When C(Si)-Ti(Si) in 4H-carborundum (P63mc) (4H polytype, charge -1, spin 1/2, on the quasi-cubic site of Si and the quasi-cubic site of Si, about C1 symmetry, nucleus: Si with 4 C at 1.83 to 1.90 Å, 3.15 Å from the atom with the most spin) is calculated with r²SCAN on HSE06 geometries, the integrated spin magnetization in the atom's Voronoi volume is 0.011 electrons. We ran PBEsol on HSE06 geometries on Mn on Ga's site next to Sc on Ga's site in wurtzite GaN (P63mc) (charge +1, spin 3/2, about Cs symmetry, nucleus: Mn with 4 N at 1.85 to 1.96 Å, part of the defect and with the most spin) and found that its integrated spin magnetization in the atom's Voronoi volume is 2.659 electrons. When the point defect W(Hf) in ordered Hf0.5Zr0.5O2 (Pc) (polar orthorhombic phase, Hf and Zr in alternate (001) planes, charge -1, spin 3/2, about C1 symmetry, nucleus: W with 6 O at 2.06 to 2.21 Å, part of the defect and with the most spin) is calculated with PBEsol on HSE06 geometries, the integrated spin magnetization in the atom's Voronoi volume is 1.981 electrons. When In(Si)-Co(i) in elemental silicon (charge 0, spin 1, about C3v symmetry, nucleus: Si with 4 Si at 2.35 to 2.36 Å, 4.52 Å from the atom with the most spin, mean of 3 alike) is calculated with r²SCAN on HSE06 geometries, the integrated spin magnetization in the atom's Voronoi volume is 0.007 electrons.